DFT results

r2SCAN run on CrU2N3 (Immm, orthorhombic) finished: Cr 3d projected DOS at the Fermi level (states/eV per Cr atom) = 0.72, U 6d projected DOS at the Fermi level (states/eV per U atom) = 0.13, U 5f projected DOS at the Fermi level (states/eV per U atom) = 1.46, N 2p projected DOS at the Fermi level (states/eV per N atom) = 0.065
r2SCAN run on ScCo2Si2 (I4/mmm, tetragonal) finished: Sc 3d projected DOS at the Fermi level (states/eV per Sc atom) = 0.60, Co 3d projected DOS at the Fermi level (states/eV per Co atom) = 0.48, Si 3p projected DOS at the Fermi level (states/eV per Si atom) = 0.16